formula, space group, case, theory, atomic volume [Å³ per atom]
Sc8Zr2ZnHg, I4/mmm, -1% uniaxial strain along [110], r²SCAN, 23.0
tetragonal Ba4MgSn, "P4/mmm, tetragonal", -, GGA-PBEsol, 45.1